{"compound": "InGaZnO4 (indium gallium zinc oxide)", "system": "struck O lattice atom, layered, Ga/Zn-ordered structure, axes b < a < c, bonded to 1 Ga and 3 In, 182-atom cell at 0 K, kicked about 3° off [010], 43° from pointing at a bonded neighbour, on a line that passes 0.2 Å from the O atom 3.3 Å ahead, one trajectory after a recoil of 15.7 eV", "method": "r2SCAN molecular dynamics", "remark": "may be off, as a trajectory didn't conserve energy well; may depend on the k-points and the cell's size", "potential energy relative to the perfect crystal at 27.36 fs [eV]": 9.93, "potential energy relative to the perfect crystal at 42.33 fs [eV]": 10.71, "potential energy relative to the perfect crystal at 62.83 fs [eV]": 10.14, "potential energy relative to the perfect crystal at 93.12 fs [eV]": 11.91, "potential energy relative to the perfect crystal at 141.31 fs [eV]": 10.49, "potential energy relative to the perfect crystal at 210.94 fs [eV]": 10.04}
{"compound": "Si2N2O", "system": "struck N lattice atom, sinoite structure, axes c < b < a, bonded to 3 Si, 200-atom cell at 0 K, kicked along [-0.36 -1 0.1], 69° from pointing at a bonded neighbour, on a line that passes 0.2 Å from the O atom 4.1 Å ahead, one trajectory after a recoil of 17.2 eV", "method": "r2SCAN molecular dynamics", "potential energy relative to the perfect crystal at 2.92 fs [eV]": 1.49, "potential energy relative to the perfect crystal at 3.66 fs [eV]": 2.11, "potential energy relative to the perfect crystal at 5.15 fs [eV]": 3.42, "potential energy relative to the perfect crystal at 8.31 fs [eV]": 6.25, "potential energy relative to the perfect crystal at 11.83 fs [eV]": 9.17, "potential energy relative to the perfect crystal at 17.13 fs [eV]": 11.85}
{"compound": "HfO2 (hafnium oxide)", "system": "struck Hf lattice atom, monoclinic baddeleyite structure, axes a < b < c, β = 99°, bonded to 7 O, 192-atom cell at 0 K, kicked along [0.39 -0.19 -1], 57° from pointing at a bonded neighbour, on a line that passes 1.2 Å from the O atom 3.5 Å ahead, one trajectory after a recoil of 42.8 eV", "method": "r2SCAN molecular dynamics", "remark": "may be off, as a trajectory didn't conserve energy well", "potential energy relative to the perfect crystal at 1040.06 fs [eV]": 8.15}
{"compound": "BN", "space_group": "No. 216", "system": "struck N lattice atom, bonded to 4 B, 184-atom cell at 0 K, kicked along [0.75 0.4 1], 54° from pointing at a bonded neighbour, on a line that passes 0.9 Å from the N atom 2.4 Å ahead, one trajectory after a recoil of 32.6 eV", "method": "HSE06 on r2SCAN geometries", "remark": "not checked against measurements", "maximum potential energy along the trajectory relative to the perfect crystal [eV]": 26.58}